{"formula": "InGa3N4", "sg": "Cm", "xc": "r²SCAN+rVV10", "energy of formation [eV per atom]": -0.52}
{"formula": "Al15TiW8O48", "sg": "P312", "xc": "HSE06 hybrid DFT", "energy of formation [eV per atom]": -2.62}
{"formula": "tetragonal Cu2CdSiSe4", "sg": "I-42m", "xc": "r²SCAN+rVV10", "energy of formation [eV per atom]": -0.46}
{"formula": "trigonal Ti3Cu4Al2", "sg": "P-3m1", "case": "NM calculation", "xc": "r2SCAN meta-GGA", "energy of formation [eV per atom]": -0.26}
{"formula": "orthorhombic SrRhSb", "sg": "Pnma", "xc": "r²SCAN+rVV10", "energy of formation [eV per atom]": -0.82}
{"formula": "monoclinic MgMo2O7", "sg": "P21/c", "xc": "SCAN", "energy of formation [eV per atom]": -2.33}
{"formula": "tetragonal Ba2AgO2Br2", "sg": "I4/mmm", "xc": "r²SCAN+rVV10", "energy of formation [eV per atom]": -2.11}
{"formula": "Ca3Mg", "sg": "P4/mmm", "xc": "r2SCAN meta-GGA", "energy of formation [eV per atom]": -0.03}